Simulation summary

With DFT (r2SCAN), we obtain for a Zn atom (with a share of the trapped electrons; neighbours O at 1.97, 2.05 and 2.07 Å; nearest metal Zn at 2.50 Å; 1.58 Å from the defect) at an O vacancy with one H 2.9 Å away (charge -1; as H on metal; the missing O was bonded to 4 Zn; the metals nearest to the vacant site are Zn at 1.1 Å, Zn at 1.6 Å, Zn at 2.2 Å, Zn at 3.2 Å and Zn at 3.3 Å) in amorphous 1:1:4 indium-gallium-zinc oxide (remark: such values missed their lab check; a learned potential made the glass; metals trap two of the electrons, and in HSE06 such forms are almost never as stable as charge +1; includes a lasting rearrangement of the glass) a nuclear quadrupole coupling constant C_Q of ⁶⁷Zn of -11.6 MHz and a quadrupole asymmetry parameter η of 0.07. Calculations on SiH2(NEt2)2 adsorbed on bare rutile SnO2(110) (molecular adsorbate, areal density 0.58 nm⁻²) with HSE06-D3//r2SCAN+rVV10 (remark: not checked against measurements; depends on the slab's thickness; at best metastable, as a reacted form is lower in r2SCAN+rVV10) yield an energy of adsorption, negative when adsorption is favorable of -2.04 eV. With hybrid DFT (HSE06), we obtain for a substitutional arsenic impurity at the zirconium site (AsZr) in m-zirconia (net spin moment: 1 μB for charge 0, 0 μB for charge -1) (remark: one charge is never the lowest (negative U); such values missed their lab check) a ΔE$_{rel}$ at q = 0, initial geometry q = -1 of 0.98 eV, a dimensionless Huang–Rhys coupling constant S for the defect relaxing in charge state 0 from its charge -1 geometry of 23, an effective vibrational energy ħΩ of the charge 0 state along the 0/-1 configuration coordinate of 36 meV, a ΔE$_{rel}$ at q = -1, initial geometry q = 0 of 1.31 eV, a dimensionless Huang–Rhys coupling constant S for the defect relaxing in charge state -1 from its charge 0 geometry of 32 and an effective vibrational energy ħΩ of the charge -1 state along the 0/-1 configuration coordinate of 37 meV. With LAK on r2SCAN geometries, we obtain for a Ga atom (bonded to 4 O; to 5 O without the defect; 2.21 Å from the defect) at an O vacancy (charge 0; the missing O was bonded to 2 In and 2 Ga; nearest metals In at 1.9 Å, Ga at 2.1 Å, Ga at 2.2 Å, In at 2.4 Å and Zn at 2.9 Å) in amorphous In-Ga-Zn oxide (In:Ga:Zn = 2:1:2) (remark: such values missed their lab check; a learned potential made the glass; it may ionize in a larger cell; the sign means little, as η is near 1) a ⁷¹Ga NMR quadrupolar coupling parameter C_Q of 15.7 MHz.